DFT results

Within HSE, a neutral copper antisite on the calcium site (16-fold site) in Cu2Pt7Ca3 (C2/m) (36-atom cell) is found to have a density of states N(E) averaged over approximately EF ± 0.4 eV of 0.406 states/eV per atom.

Within r²SCAN, a neutral Cu interstitial in GaN (P42/mnm) (32-atom cell) is found to have a maximum host-atom displacement of 0.358 Å.